First-principles data

CaMg2Se3 in P-3m1 | r²SCAN | clamped-ion permittivity ε_∞ computed with the r2SCAN functional: 5.59
Li3Ga4AsTe6 in R3, No. 146 | r²SCAN | clamped-ion permittivity ε_∞ computed with the r2SCAN functional: 7.74
Mg2SnSiAs4 in I-4, No. 82 | r²SCAN | clamped-ion permittivity ε_∞ computed with the r2SCAN functional: 9.17
(CO2)(PF5)2 in R-3m, No. 166 | r²SCAN | clamped-ion permittivity ε_∞ computed with the r2SCAN functional: 1.81
BaAg2SnS4 in I222, No. 23 | r²SCAN | clamped-ion permittivity ε_∞ computed with the r2SCAN functional: 5.95
Ba2SiS4 in P2_1/m, No. 11 | r²SCAN | clamped-ion permittivity ε_∞ computed with the r2SCAN functional: 4.52
Ba2Ge3SiO10 in P2_1, No. 4 | r²SCAN | clamped-ion permittivity ε_∞ computed with the r2SCAN functional: 2.81
Sc2Hf3Ir3Cu2Sn2Sb3 in Imm2, No. 44 | r²SCAN | clamped-ion permittivity ε_∞ computed with the r2SCAN functional: 16.96
WSbAsSe2 in Pca21 | r²SCAN | clamped-ion permittivity ε_∞ computed with the r2SCAN functional: 18.80
Rb2Cu2HfTe4 in P4_2/mcm, No. 132 | r²SCAN | clamped-ion permittivity ε_∞ computed with the r2SCAN functional: 5.85
BiBAsO3(BO3) in P213 | r²SCAN | clamped-ion permittivity ε_∞ computed with the r2SCAN functional: 3.71
ZrTeO4 in P2_1/c, No. 14 | r²SCAN | clamped-ion permittivity ε_∞ computed with the r2SCAN functional: 4.88
ThHf2S6 in P-31m | r²SCAN | clamped-ion permittivity ε_∞ computed with the r2SCAN functional: 6.39
GeSi2O6 in C2/c, No. 15 | r²SCAN | clamped-ion permittivity ε_∞ computed with the r2SCAN functional: 2.47
Li3LuO3 in P2_1/m, No. 11 | r²SCAN | clamped-ion permittivity ε_∞ computed with the r2SCAN functional: 3.33
Ti2Ta2O9 in C2/c, No. 15 | r²SCAN | clamped-ion permittivity ε_∞ computed with the r2SCAN functional: 5.75
Al2TeS4 in I4/m, No. 87 | r²SCAN | clamped-ion permittivity ε_∞ computed with the r2SCAN functional: 6.21
spinel MgGa2O4 | r²SCAN | clamped-ion permittivity ε_∞ computed with the r2SCAN functional: 3.43
Zr3N4 in Fd-3m | r²SCAN | clamped-ion permittivity ε_∞ computed with the r2SCAN functional: 8.93
RbScTeS in R-3m, No. 166 | r²SCAN | clamped-ion permittivity ε_∞ computed with the r2SCAN functional: 6.52
Cs2Cd3S4 in Pnma, No. 62 | r²SCAN | clamped-ion permittivity ε_∞ computed with the r2SCAN functional: 4.45
Rb2AgSbO4 in P4/mmm, No. 123 | r²SCAN | clamped-ion permittivity ε_∞ computed with the r2SCAN functional: 4.44
Li2Ga2W3TeO16 in P2 | r²SCAN | clamped-ion permittivity ε_∞ computed with the r2SCAN functional: 4.41
Zn8P2SeS3Br2 in P-4, No. 81 | r²SCAN | clamped-ion permittivity ε_∞ computed with the r2SCAN functional: 5.86
Zn4In8Se15S in R3m | r²SCAN | clamped-ion permittivity ε_∞ computed with the r2SCAN functional: 8.20
LiSr3AlSb2Se2 in P2/m, No. 10 | r²SCAN | clamped-ion permittivity ε_∞ computed with the r2SCAN functional: 6.87
ZnBeTe2 in Cmmm | r²SCAN | clamped-ion permittivity ε_∞ computed with the r2SCAN functional: 6.95
(As2H4)(H2S)6(As4S4)4 in P-1, No. 2 | r²SCAN | clamped-ion permittivity ε_∞ computed with the r2SCAN functional: 4.68
Cs2CaZnCl6 in Fm-3m | r²SCAN | clamped-ion permittivity ε_∞ computed with the r2SCAN functional: 2.98
Rb4Sr2ZrNbO7N in P1, No. 1 | r²SCAN | clamped-ion permittivity ε_∞ computed with the r2SCAN functional: 3.68
SbAs3Se6 in P2_1/m, No. 11 | r²SCAN | clamped-ion permittivity ε_∞ computed with the r2SCAN functional: 15.58
Mg4ZrS5 in P6_3/mmc, No. 194 | r²SCAN | clamped-ion permittivity ε_∞ computed with the r2SCAN functional: 8.11